formula; system; functional; remark; result
B2H6/fluorinated α-Al2O3(0001) (15.3 bridging F nm⁻²); coverage 0.73 per nm², intact; r2SCAN+rVV10; -; "d_min(B_ads···F_surf), nonbonded 3.05 Å; largest B-H bond length change upon adsorption 0.003 Å"
amorphous mixed oxide of indium, gallium and zinc in the atomic proportions 4:2:3; In atom (bonded to 5 O at 2.07 to 2.17 Å), defect-free, quenched sample 3; r2SCAN meta-GGA; "such values missed their lab check, which had only other elements; a learned potential made the glass"; "¹¹⁵In quadrupolar coupling constant C_Q -254 MHz; quadrupole asymmetry parameter η 0.56"
dissociative electron capture by gaseous RuCl2Br to give RuClBr + Cl⁻; -; PBE0-D3(BJ)//ωB97X-D3(BJ); not checked against measurements; 0 K thermochemical limit for the reaction -0.99 eV
gaseous CuHF; name: fluorohydridocopper; binary-encounter-Bethe (BEB) theory on Hartree-Fock orbitals with an ωB97M-V threshold; "not checked against measurements; Hartree-Fock's electronic state may differ from DFT's"; "total ionization cross section at an incident electron energy of 15 eV 0.225 Å²; total ionization cross section at an incident electron energy of 20 eV 0.966 Å²; total ionization cross section at an incident electron energy of 30 eV 2.25 Å²; total ionization cross section at an incident electron energy of 50 eV 3.50 Å²; total ionization cross section at an incident electron energy of 70 eV 3.98 Å²; total ionization cross section at an incident electron energy of 100 eV 4.16 Å²"
(2×1)-reconstructed Si(100) surface with each dimer atom capped by one H; "surface Si atom (bonded to 3 Si, and to Ru of the adsorbate; 1.4 Å below the adsorbate-free surface's top heavy atom) beside reacted RuO4 (split into O2Ru (on Si) and 2 × O (on Si)), coverage 0.85 per nm²"; HSE06 ΔSCF on r2SCAN+rVV10 geometries; "its lab check passed, but had no case like this; other products may be lower"; "Si 2p3/2 binding energy (referenced to the vacuum level of the adsorbate-free surface, calibrated to one measured line) 103.43 eV; binding energy offset of the silicon 2p3/2 photoemission peak from the substrate's own peak -0.48 eV"
the reaction Al(CH2CHCH2)(N(CH3)2)* → Al(N(CH3)2)* + CH2CHCH2* on Al/Rh-terminated RhAl(110); -; harmonic transition-state theory on rev-vdW-DF2; this method missed its lab check on barriers; "log10(k_f/s⁻¹) at 200 °C 7.2; log10(k_f/s⁻¹) at 300 °C 8.4; log10(k_f/s⁻¹) at 400 °C 9.3; log₁₀(k_−1/s⁻¹), reverse step, per site with θ = 1 for each reacting adsorbate, T = 300 °C 5.7"
hydrogenated a-SiC containing 42 atom % H (Si40C44H60 supercell); one HF molecule, at one cell's lowest site, centred 2.5 Å from the nearest atom of the undisturbed glass, closest contact H to C 1.87 Å; rev-vdW-DF2 on r2SCAN+rVV10 geometries; "not checked against measurements; the glass is a bond-switching model"; ΔE_sol (free gas → dissolved state, negative if exothermic) -0.40 eV
Ag_6 cluster on the clean TiN(100) surface; unreacted with the surface; DFT (PBEsol); "the same calculation in r2SCAN+rVV10 missed its lab check; a larger cell may hold a lower, longer shape"; energy of the heaped or upright form less the flat-lying form 0.11 eV
amorphous mixed oxide of indium, gallium and zinc in the atomic proportions 5:1:3; In atom (bonded to 6 O at 2.06 to 2.29 Å), defect-free, quenched sample 4; r2SCAN meta-GGA; "such values missed their lab check, which had only other elements; a learned potential made the glass; the sign means little, as η is near 1"; "¹¹⁵In quadrupolar coupling constant C_Q -175 MHz; quadrupole asymmetry parameter η 0.93"
the gas-phase dissociative ionization e⁻ + SiCl3I → SiCl3⁺ + I + 2 e⁻; -; CCSD(T)//ωB97X-D3(BJ); not checked against measurements; 0 K thermochemical limit for the reaction 10.89 eV
zinc-blende Ge0.5Si0.5; Cu_Si, with the pure elements as reservoirs; rev-vdW-DF2 with HSE06 band edges; not checked against measurements; "formation energy with the Fermi level at midgap 1.17 eV; energetically most favorable charge state, Fermi level halfway between VBM and CBM -1 e"
InP; substitutional vanadium impurity at the In site, neutral, 2 unpaired electrons; PBEsol (partly with r2SCAN force constants) + T-matrix and Boltzmann transport; "the same calculation in r2SCAN missed its lab check; leaves out scattering by the defect's spin or reorientation"; "critical defect density n_c for a 10% loss of lattice thermal conductivity (LTC) at 300 K 8.1e+18 cm⁻³; critical defect density n_c for a 50% loss of lattice thermal conductivity (LTC) at 300 K 1.2e+20 cm⁻³"